Calculated properties

* a-SiO₂, surface OH number density = 4.1 per nm², etch step (*O)SiF3 + HF(g) → *OH + SiF4(g) (HF breaking the last Si-O back bond; once the site has reacted with 1 HF), reactant-state bonds at one Si centre: r(Si–F) = 1.56/1.57/1.57 Å, r(Si–O) = 1.59 Å, cell area = 1.45 nm²: r2SCAN+rVV10 (remark: one patch of a glass that a learned potential made; one site of one small amorphous model; the saddle covers only part of the step; the surface is metastable, as it has a lower form) q_Bader(O, reacting atom) at the TS -1.59 e, q_Bader(Si, reacting atom) at the TS 3.39 e, q_Bader(F, reacting atom) at the TS -0.79 e, q_Bader(H, reacting atom) at the TS 0.69 e